First-principles data

With MACE-MPA-0+D3(BJ) (machine-learned potential), we obtain for rhombohedral BaCaBiTaO6 (#146) a C44 of 43.82 GPa, a Poisson's ratio (Voigt–Reuss–Hill average) of 0.311, a longitudinal wave velocity of the polycrystalline aggregate of 5.021 km s⁻¹, a S-wave velocity of the polycrystalline material of 2.627 km s⁻¹ and a θD^el of 353.2 K.

Calculations on cubic RuRhCdSn (#216) with hybrid DFT (HSE06) yield a C44 of 98.78 GPa, a Poisson's ratio (Voigt–Reuss–Hill average) of 0.294, a longitudinal wave velocity of the polycrystalline aggregate of 5.192 km s⁻¹, a S-wave velocity of the polycrystalline material of 2.803 km s⁻¹ and a θD^el of 369.0 K.

Calculations on rhombohedral Ti4ZrV3C4 (#160) with PET-OMAD-S (machine-learned potential) yield a C44 of 56.88 GPa, a Poisson's ratio (Voigt–Reuss–Hill average) of 0.337, a longitudinal wave velocity of the polycrystalline aggregate of 6.525 km s⁻¹, a S-wave velocity of the polycrystalline material of 3.237 km s⁻¹ and a θD^el of 465.3 K.

Calculations on V4TiC4 (I4/m) with GFN1-xTB (tight binding) yield a C44 of 81.98 GPa, a Poisson's ratio (Voigt–Reuss–Hill average) of 0.299, a longitudinal wave velocity of the polycrystalline aggregate of 7.410 km s⁻¹, a S-wave velocity of the polycrystalline material of 3.969 km s⁻¹ and a θD^el of 621.7 K.

With GFN1-xTB (tight binding), we obtain for tetragonal Ti3TaCN3 (#123) a C44 of 122.0 GPa, a Poisson's ratio (Voigt–Reuss–Hill average) of 0.263, a longitudinal wave velocity of the polycrystalline aggregate of 7.103 km s⁻¹, a S-wave velocity of the polycrystalline material of 4.028 km s⁻¹ and a θD^el of 649.1 K.

Calculations on Hg3ZnS3Te (R3m) with Stillinger-Weber (force field) yield a C44 of 21.88 GPa, a Poisson's ratio (Voigt–Reuss–Hill average) of 0.342, a longitudinal wave velocity of the polycrystalline aggregate of 3.666 km s⁻¹, a S-wave velocity of the polycrystalline material of 1.799 km s⁻¹ and a θD^el of 203.7 K.

With DFT-PBEsol, we obtain for rhombohedral InGa4P4Sb (#160) a C44 of 34.51 GPa, a Poisson's ratio (Voigt–Reuss–Hill average) of 0.266, an empirically predicted hardness HV of 5.925 GPa, a longitudinal wave velocity of the polycrystalline aggregate of 5.130 km s⁻¹, a S-wave velocity of the polycrystalline material of 2.897 km s⁻¹ and a θD^el of 338.8 K.

Calculations on cubic CaMg3 (#225) with DFT-PBEsol yield a C44 of 30.76 GPa, a Poisson's ratio (Voigt–Reuss–Hill average) of 0.269, a longitudinal wave velocity of the polycrystalline aggregate of 5.451 km s⁻¹, a S-wave velocity of the polycrystalline material of 3.065 km s⁻¹ and a θD^el of 345.1 K.

With DFT (r2SCAN), we obtain for tetragonal Rb2NiBr5 (#107) a C44 of 6.68 GPa, a largest single-site spin moment (m_max) of 0.918 μB, a Poisson's ratio (Voigt–Reuss–Hill average) of 0.315, a longitudinal wave velocity of the polycrystalline aggregate of 2.337 km s⁻¹, a S-wave velocity of the polycrystalline material of 1.215 km s⁻¹ and a θD^el of 124.5 K.

With PET-OMat-S (machine-learned potential), we obtain for SrCuBi (P-6m2) a C44 of 19.18 GPa, a Poisson's ratio (Voigt–Reuss–Hill average) of 0.240, a longitudinal wave velocity of the polycrystalline aggregate of 3.143 km s⁻¹, a S-wave velocity of the polycrystalline material of 1.838 km s⁻¹ and a θD^el of 198.7 K.

Calculations on rhombohedral HgGa4As4Te (#160) with PET-OMat-S (machine-learned potential) yield a C44 of 20.83 GPa, a Poisson's ratio (Voigt–Reuss–Hill average) of 0.282, a longitudinal wave velocity of the polycrystalline aggregate of 3.892 km s⁻¹, a S-wave velocity of the polycrystalline material of 2.144 km s⁻¹ and a θD^el of 240.1 K.

Calculations on hexagonal FeIn2Si (#194) with DFT (r2SCAN) (remark: doubtful: it relaxed to a cell whose proportions differ from the given one's by over 8%) yield a C44 of 6.00 GPa and a largest single-site spin moment (m_max) of 2.386 μB.